{"formula": "YNi9In2 intermetallic", "sg": "P4/mbm", "xc": "r2SCAN meta-GGA", "Y 4d partial density of states at the Fermi level per eV per Y atom": 0.31, "Ni 3d partial density of states at the Fermi level per eV per Ni atom": 0.80, "In 5s partial density of states at the Fermi level per eV per In atom": 0.061, "In 5p partial density of states at the Fermi level per eV per In atom": 0.25}